Simulation summary

LAK predicts that alpha-cristobalite GeO2 (remark: doubtful: it includes the strain energy of another functional's geometry) has an E − E(P63/mmc) of -142.9 meV atom⁻¹.